Simulation summary

| Formula | System | Method | Remark | Thermodynamic energy threshold E_thr at 0 K [eV] |
|---|---|---|---|---|
| the gas-phase dissociative ionization e⁻ + Co(allyl)(CO)3 → Co(CO)3⁺ + allyl + 2 e⁻ | - | PBE0-D3(BJ)//ωB97X-D3(BJ) | not checked against measurements; the double hybrid and the other functionals disagree | 9.28 |
| gas-phase reaction e + AsO(OH)2 → As(OH)2 + O⁺ + 2e | - | PBE0-D3(BJ)//ωB97X-D3(BJ) | not checked against measurements | 17.39 |
| the gas-phase ion-pair formation e⁻ + Ir(iPr-amd)(CO) → Ir(CO)⁻ + iPr-amd⁺ (rearranged) + e⁻ | iPr-amd: N,N'-diisopropylacetamidinato | PBE0-D3(BJ)//ωB97X-D3(BJ) | not checked against measurements | 8.05 |
| gas-phase reaction e + SeOF3 → SeF3 + O⁺ + 2e | - | ωB97M-V//ωB97X-D3(BJ) | not checked against measurements | 16.37 |
| gas-phase dissociative electron attachment e⁻ + Co(CO)2(NO)(NCMe) → Co(CO)(NO)(NCMe)⁻ + CO | NCMe: acetonitrile | PBE0-D3(BJ)//ωB97X-D3(BJ) | not checked against measurements | 0.76 |
| gas-phase EI fragmentation HfF(NH2) + e⁻ → [Hf(NH2)]⁺ + F + 2e⁻ | - | B2GP-PLYP-D3(BJ)//ωB97X-D3(BJ) | not checked against measurements; the spin-orbit correction may lower a closed shell slightly too much | 13.15 |
| the gas-phase dissociative electron attachment e⁻ + Si(allyl)Cl3 → Si(allyl)Cl2 + Cl⁻ | - | B2GP-PLYP-D3(BJ)//ωB97X-D3(BJ) | not checked against measurements | 1.20 |
| gas-phase EI fragmentation InClI + e⁻ → [InI]⁺ + Cl + 2e⁻ | - | r2SCAN-D4//ωB97X-D3(BJ) | not checked against measurements | 10.93 |
| the gas-phase dissociative ionization e⁻ + SiH2(NMe3) → SiH(NMe3) + H⁺ + 2 e⁻ | - | PBE0-D3(BJ)//ωB97X-D3(BJ) | not checked against measurements | 16.79 |
| gas-phase ion-pair formation e⁻ + AuMe(CO) → AuMe⁻ + CO⁺ + e⁻ | - | CCSD(T)//ωB97X-D3(BJ) | not checked against measurements | 14.76 |
| gas-phase ion-pair formation e⁻ + SiHEt2 → SiEt2⁺ + H⁻ + e⁻ | - | PBE0-D3(BJ)//ωB97X-D3(BJ) | not checked against measurements | 9.60 |
| the gas-phase dissociative ionization e⁻ + Co(CO)2(NO) → Co(CO)2⁺ + NO + 2 e⁻ | - | r2SCAN-D4//ωB97X-D3(BJ) | not checked against measurements | 9.78 |
| gas-phase reaction e + SbH2 → SbH + H⁺ + 2e | - | r2SCAN-D4//ωB97X-D3(BJ) | not checked against measurements | 16.20 |
| neutral loss of CO on electron ionization of gaseous RuH(CO) (products: RuH⁺ + CO + 2 e⁻) | - | B2GP-PLYP-D3(BJ)//ωB97X-D3(BJ) | not checked against measurements; a ground state's spin is unsure | 10.56 |
| electron-impact ion-pair formation of Pb⁺ and S⁻ from gas-phase PbS | - | r2SCAN-D4//ωB97X-D3(BJ) | not checked against measurements | 8.85 |
| the gas-phase dissociative ionization e⁻ + Ta(NtBu)H → Ta(NtBu) + H⁺ + 2 e⁻ | - | CCSD(T)//ωB97X-D3(BJ) | not checked against measurements; a ground state's spin is unsure; lacks the spin-orbit correction | 16.20 |
| gas-phase electron-impact dissociative ionization Mg(O2CH) + e⁻ → Mg⁺ + O2CH + 2e⁻ | - | r2SCAN-D4//ωB97X-D3(BJ) | not checked against measurements | 11.08 |
| neutral loss of CO on electron ionization of gaseous IrF(CO)2 (products: IrF(CO)⁺ + CO + 2 e⁻) | - | ωB97M-V//ωB97X-D3(BJ) | not checked against measurements; unsure, as CCSD(T) disagrees; includes a large, rough spin-orbit shift | 11.87 |
| gas-phase EI fragmentation TaF3 + e⁻ → [TaF2]⁺ + F + 2e⁻ | - | B2GP-PLYP-D3(BJ)//ωB97X-D3(BJ) | not checked against measurements | 14.64 |
| neutral loss of CO on electron ionization of gaseous FeF(CO)4 (products: FeF(CO)3⁺ + CO + 2 e⁻) | - | r2SCAN-D4//ωB97X-D3(BJ) | not checked against measurements | 9.55 |
| gas-phase EI fragmentation MoO2I2 + e⁻ → [MoOI2]⁺ + O + 2e⁻ | - | CCSD(T)//ωB97X-D3(BJ) | not checked against measurements; some of this molecule's thresholds have a large triples correction | 14.66 |
| gas-phase dissociative ionization e⁻ + ZnEt(NiPr2) → ZnEt + NiPr2⁺ (rearranged) + 2 e⁻ | - | r2SCAN-D4//ωB97X-D3(BJ) | not checked against measurements | 8.12 |
| free-electron attachment to vapor-phase FSO3H releasing one oxygen atom and leaving HOSFO⁻ as a loosely bound adduct of its fragments | parent molecule: fluorosulfonic acid | r2SCAN-D4//ωB97X-D3(BJ) | not checked against measurements | 2.27 |
| gas-phase dissociative ionization e⁻ + InMeF(dmp) → InF(dmp) + CH3⁺ + 2 e⁻ | dmp: 3-dimethylaminopropyl | PBE0-D3(BJ)//ωB97X-D3(BJ) | not checked against measurements | 12.65 |